Calculated properties

| Compound | Space group | Functional | Result |
|---|---|---|---|
| potassium vanadium molybdenum oxide (KVMoO6) | P1 | r2SCAN+rVV10 | volumetric mass density 3.62 g cm⁻³; energy above the convex hull of competing phases 43 meV atom⁻¹; cohesion energy 5.55 eV atom⁻¹ |
| Zr3O | P-31m | r2SCAN meta-GGA | volumetric mass density 6.65 g cm⁻³; energy above the convex hull of competing phases 46 meV atom⁻¹; cohesion energy 6.45 eV atom⁻¹; DOS at the Fermi level 0.69 per eV per atom |
| hafnium platinum boride (HfPt3B2) | P6/mmm | r2SCAN meta-GGA | volumetric mass density 16.12 g cm⁻³; energy above the convex hull of competing phases 432 meV atom⁻¹; cohesion energy 6.30 eV atom⁻¹; DOS at the Fermi level 0.65 per eV per atom |
| K2ZrGe2O7 | C2/c | r2SCAN meta-GGA | volumetric mass density 4.08 g cm⁻³; energy above the convex hull of competing phases -45 meV atom⁻¹; cohesion energy 5.35 eV atom⁻¹ |